Simulation summary

bixbyite Y₂O₃, defect pair of Si at the Y position and N at the O position, charge +4, C1 symmetry, local vibrational mode: the 3rd highest of 6; RPBE at r2SCAN's lattice (remark: its lab check passed, but had no case like this); ω_harm 849 cm⁻¹